Simulation summary

Crystal, Case, Functional, Remark, Migration barrier of the P interstitial or interstitialcy (along [-101]) [eV], Migration barrier of the P interstitial or interstitialcy (along [1-21]) [eV]
P interfacial diffusion along the coincidence boundary between Cu(111) and 3C-SiC(111) terminated by Si, "13:9 lattice match, 13.9° rotation, strains of -1.4% and -1.4% in SiC", r²SCAN, this method missed its lab check; an idealized interface; may depend on the cell's width, 0.73, 0.73